When MoO(H2O)(NH) adsorbed on Mo/N-terminated β-Mo2N(001) is calculated with rev-vdW-DF2, the largest O-H bond length inside the adsorbate is 0.99 Å.